First-principles data

Q: What does HISS give for Mg2PbSiBi4 in I-4?
A: The average DOS within approximately ±0.2 eV of the Fermi level is 0.014 states/eV per atom.

Q: What does MS2 give for ordered TiSi0.5Ge1.5 in P3m1?
A: The theoretical energy band gap is 0.2 eV.

Task: estimate the HSE06 result for MgSc2HfO6 in R3.
Answer: theoretical energy band gap 6.4 eV

Q: What does r²SCAN give for ScTaO4 (scandium orthotantalate) in C2/c (remark: without LO-TO splitting)?
A: The highest-frequency Γ mode without LO–TO splitting is 822 1/cm.

Task: estimate the rVV10 result for Ag2TeF6 in R-3.
Answer: VRH shear modulus G 7.54 GPa, E_VRH 20.89 GPa, elastic stiffness constant C11 71.40 GPa, elastic stiffness constant C12 48.43 GPa and elastic stiffness constant C13 21.63 GPa

Q: What does PET-OMAD-S (machine-learned potential) give for CrB-type HfAl?
A: The cell volume per atom is 19 Å³/atom.

Task: estimate the MACE-MPA-0 (machine-learned potential) result for Ta4GaC2P in P-6m2.
Answer: VRH shear modulus G 125.6 GPa, E_VRH 318.0 GPa, elastic stiffness constant C11 399.6 GPa, elastic stiffness constant C12 140.8 GPa, elastic stiffness constant C13 167.5 GPa and elastic stiffness constant C33 299.3 GPa

Q: What does HSE12 give for Ta3ZrW2 in P4/mmm (on the lattice of Ta3NbW2)?
A: The lowest Γ-point phonon frequency excluding acoustic modes (imaginary reported as negative) is 50.89 1/cm.

Task: estimate the PBEsol result for Ag3SeF in R3 (on the lattice of Ag3SF) (remark: doubtful).
Answer: mean electronic dielectric constant ε∞ 10.01 and polarization-averaged long-wavelength refractive index 3.164

Task: estimate the PBEsol result for Tl2PdO2 in Cmc2_1.
Answer: VRH shear modulus G 11.57 GPa, E_VRH 30.65 GPa, isotropic Poisson ratio (VRH) 0.324, speed of sound (longitudinal, polycrystalline) 2.148 km/s, transverse sound velocity vt of the polycrystalline aggregate 1.095 km/s and Debye temperature ΘD from the average sound velocity 137.3 K

Q: What does OFR2 give for BaAlCuAs2 in I-4m2?
A: The average DOS within approximately ±0.2 eV of the Fermi level is 0.076 states/eV per atom.

Q: What does r²SCAN give for Ta4Au in I4/m (+2% biaxial strain in the (110) plane)?
A: The lowest Γ-point phonon frequency excluding acoustic modes (imaginary reported as negative) is 94.75 1/cm.

Task: estimate the r²SCAN result for ordered MgS0.2Te0.8 in I-4m2.
Answer: low-frequency dielectric constant 7

Task: estimate the HSE06+D3(BJ) result for ordered GeS0.5Se1.5 in Cm (remark: without LO-TO splitting).
Answer: highest-frequency Γ mode without LO–TO splitting 424 1/cm

Q: What does HSE06 give for B11 TiAu in P4/nmm (remark: doubtful: it includes the strain energy of another functional's geometry)?
A: The E_form is -0.4 eV atom⁻¹.

Q: What does r2SCAN+rVV10 give for AuGaTe2 in P3m1?
A: The mass density is 7.572 g/cc, the nearest-neighbor distance averaged over all atoms is 2.577 Å, the lattice constant a is 4.075 Å, the lattice parameter c is 15.91 Å and the average Au-site bond length (4 nearest neighbors) is 2.676 Å.

Q: What does r²SCAN give for La2AgAuIn2Ga4 in C2?
A: The lowest Γ-point phonon frequency excluding acoustic modes (imaginary reported as negative) is 44.89 1/cm.

Q: What does PBEsol give for Cs2H2S in I4/mmm?
A: The conduction-band effective mass is 0.41 mₑ.

Task: estimate the PBEsol result for Ba2CuO2F in R-3m (+2% biaxial strain in the (0001) plane, other dimensions held).
Answer: strain energy per atom 6.779 meV/atom and average in-plane stress (tensile positive) 2.468 GPa

Q: What does r²SCAN give for LaNiAuGa in R3m?
A: The average DOS within approximately ±0.2 eV of the Fermi level is 0.590 states/eV per atom and the average Fermi velocity is 4.767 10⁵ m/s.

Q: What does TM give for zinc-blende Sn0.5Ge0.5 (at 1.5 GPa)?
A: The average DOS within approximately ±0.2 eV of the Fermi level is 0.017 states/eV per atom.

Q: What does PBEsol give for Ta2Zr2GeSi in P4mm?
A: The lowest Γ-point phonon frequency excluding acoustic modes (imaginary reported as negative) is 57.43 1/cm.

Q: What does HSE06 give for InAl5N4As2 in R3 (+0.8% biaxial strain in the (0001) plane)?
A: The theoretical energy band gap is 1.5 eV.

Task: estimate the PBEsol+SOC result for BaCrNiAs2 in I-4m2.
Answer: theoretical energy band gap 0.0 eV